1. C in Fd3̄m, substitutional Y dopant, q = +2, S = 3/2, approximately C_3v symmetry: r²SCAN on HSE06 geometries (remark: such values missed their lab check; the ground state is unsure; not corrected for spin contamination) spin-spin contribution to the zero-field splitting D 1835 MHz, magnitude of the zero-field splitting parameter E (spin-spin contribution only) 0.00 MHz